DFT results

GeTe, 2D form by HISS+SOC (remark: doubtful) -> ionization potential 5.74 eV
tetragonal Zr$_{2}$Co$_{2}$Al(100) in #127, 3.4-Å-thick slab by PBEsol -> density of states within about 0.2 eV of the Fermi level 0.630 states/eV per atom
OsRuP4 in P2/m, (110) surface, 7.5 Å film by HSE06 (remark: doubtful: it includes the strain energy of another functional's geometry) -> surface energy 1.88 J/m²
Fe5Ni3B4 in Amm2, neutral Fe-on-Ni antisite (next to 4 B, 5 Fe and 6 Ni), 36-atom cell by HSE12s -> density of states within about 0.4 eV of the Fermi level 0.269 states/eV per atom, spin polarisation near the Fermi level -23.20 %, net spin moment of the cell 51.59 μB, largest spin moment on one atom 3.313 μB
triclinic ZnGaAlSe$_{3}$Te in #1, point defect $\mathrm{Sb_{Te}}$, 1-in-5 replacement by DD-r2SCANH -> calculated widest gap near the Fermi level 1.627 eV, calculated gap between filled and empty levels 1.627 eV, net spin moment of the cell 1 μB, largest spin moment on one atom 0.357 μB
inverse Heusler Mn$_{2}$CoGa in #216, point defect $\mathrm{Rh_{Co}}$, 1-in-8 replacement by N12 (remark: doubtful: it includes the strain energy of another functional's geometry) -> substitution energy -0.25 eV
orthorhombic Ca$_{3}$RhCu(001) in #59, 12.9-Å-thick slab by PBEsol -> density of states within about 0.2 eV of the Fermi level 0.414 states/eV per atom
Ag3PO4 in P-1, Co substituting for Ag (4-fold site), 1 in 12 by r²SCAN -> lattice constant a 4.725 Å, lattice constant b 5.713 Å, lattice constant c 9.218 Å, mean distance from the doped site to its 4 nearest neighbours 2.056 Å, change in volume per atom -1.593 %
tetragonal Hg$_{2}$Zn$_{3}$S$_{4}$Se in #119 by PET-OMat-S (machine-learned potential) -> shear modulus (Hill average) 25.07 GPa, Young's modulus (Hill average) 65.71 GPa, elastic constant C11 97.57 GPa, elastic constant C12 26.71 GPa, elastic constant C13 48.09 GPa, elastic constant C33 79.77 GPa
A15 Nb$_{3}$Ge, point defect $\mathrm{Sc_{Ge}}$, 12.5% Sc doping by PBEsol -> density of states within about 0.4 eV of the Fermi level 1.011 states/eV per atom
rhombohedral FeCu$_{2}$Al$_{4}$(11$\bar{2}$0) in #166, 10.2-Å-thick slab by PBEsol -> work function 4.65 eV
Pb₂HfNbO₆ in No. 225 by LDA (remark: doubtful: it includes the strain energy of another functional's geometry) -> energy of formation -2.54 eV per atom
CaMg6Y2 in P-31m, neutral Ca vacancy, 54-atom cell by PBEsol -> density of states within about 0.4 eV of the Fermi level 0.815 states/eV per atom
tetragonal CuIn$_{2}$AsS$_{2}$(100) in #119, 6.1-Å-thick slab by r²SCAN -> mean distance to the nearest neighbour 2.412 Å, distance between the film's outermost nuclei 4.838 Å, shortest distance between two atoms 2.254 Å
Mg6PtGa2 in P-62m by rev-vdW-DF2 (remark: doubtful: it includes the strain energy of another functional's geometry) -> energy of formation -0.29 eV per atom
tetragonal CrMnAs in #129 by HSEsol -> density of states within about 0.4 eV of the Fermi level 0.090 states/eV per atom, largest spin moment on one atom 4.369 μB [measured: CrMnAs (Cu2Sb type, P4/nmm): ordered moment = 3.14 μB (for Mn, M(II) site, mainly Mn)]
tetragonal Zr$_{5}$Ru$_{4}$Ni(110) in #123, 9.1-Å-thick slab by PBEsol -> surface energy 2.12 J/m²
tetragonal Rb$_{2}$MgCl$_{2}$I$_{2}$(100) in #139, 7.6-Å-thick slab by SevenNet-l3i5+D3(BJ) (machine-learned potential) -> surface energy 0.28 J/m²
TiWRu3Co2Ni in I212121 by PBEsol -> energy of formation -0.19 eV per atom
triclinic Co$_{8}$P$_{8}$Te$_{5}$Se$_{3}$ in #1 by PBEsol (remark: doubtful: the gap is so narrow that the bands may be inverted) -> mean electron mass 1.47 electron masses
Ca4CuNi3Si8 in C2/m by PET-OMat-S (machine-learned potential) -> energy of formation -0.49 eV per atom
tetragonal Ta$_{4}$CoP(101) in #124, 7.7-Å-thick slab by r2SCAN+rVV10 (remark: doubtful: it includes the strain energy of another functional's geometry) -> surface energy 3.01 J/m²
pyrite-type PdSe$_{2}$, point defect $\mathrm{W_{Pd}}$, 1-in-8 replacement by N12 -> density of states within about 0.4 eV of the Fermi level 0.562 states/eV per atom
rhombohedral IrRh$_{2}$In$_{4}$(10$\bar{1}$1) in #166, 7.7-Å-thick slab by r²SCAN -> density of states within about 0.2 eV of the Fermi level 0.602 states/eV per atom
tetragonal LaScGa$_{2}$ in #123, point defect $\mathrm{Li_{Ga}}$, 25% Li doping by optPBE-vdW -> density of states within about 0.4 eV of the Fermi level 0.728 states/eV per atom
cubic TiTaMoIr in #216 by HSE06 -> density of states within about 0.2 eV of the Fermi level 0.172 states/eV per atom, mean Fermi velocity 4.626 10⁵ m/s
tetragonal CrFe$_{2}$GaC in #123, point defect $\mathrm{V_{Cr}}$[0], 30-atom supercell, referenced to the pure elements by HSE06 (remark: doubtful: it includes the strain energy of another functional's geometry) -> defect formation energy 0.94 eV
orthorhombic Sr$_{2}$Au$_{3}$AgAl$_{4}$ in #21, point defect $\mathrm{Cd_{Al}}$ (site 3 of 3), 1-in-12 replacement by r2SCAN+SOC -> density of states within about 0.4 eV of the Fermi level 0.449 states/eV per atom
rhombohedral Ba$_{4}$PtO$_{6}$ in #167, point defect $\mathrm{V_{O}}$[0], 44-atom supercell, referenced to the pure elements by LDA (remark: doubtful: it includes the strain energy of another functional's geometry) -> defect formation energy 3.58 eV
monoclinic Sn$_{3}$PtS$_{7}$Se in #8, point defect $\mathrm{Sb_{Sn}}$ (next to 6 S), 1-in-6 replacement by HSE12s (remark: doubtful) -> calculated widest gap near the Fermi level 0.624 eV, net spin moment of the cell 0.500 μB, largest spin moment on one atom 0.074 μB
Cs2SeCl6 in Fm-3m, (110) surface, 3.6 Å film by MS0 -> ionization potential 6.73 eV
Ra2AsI in R-3m, neutral I vacancy, 28-atom cell by PBEsol (remark: doubtful: the moment doesn't fit the electron count, so bands are partly filled on this k-mesh) -> net spin moment of the cell 0.750 μB, largest spin moment on one atom 0.013 μB